a bilayer of BiTeI (Te-Bi-I from the bottom) on BiTeI (I-Bi-Te from the bottom) midway between AcB CbA and AcB AcB stacking, sites lettered from the bottom, anions in capitals by optB86b-vdW (remark: not checked against measurements; sensitive to the choice of valence shells) => energy relative to the AcB CbA stacking 13.66 meV per unit cell, perpendicular distance between facing atomic planes of neighbouring layers 3.254 Å
a bilayer of BiTeBr (Te-Bi-Br from the bottom) on BiTeBr (Br-Bi-Te from the bottom) in AcB BaC stacking, sites lettered from the bottom, anions in capitals by DFT-LDA (remark: not checked against measurements) => energy relative to the AcB CbA stacking 91.83 meV per unit cell, perpendicular distance between facing atomic planes of neighbouring layers 3.850 Å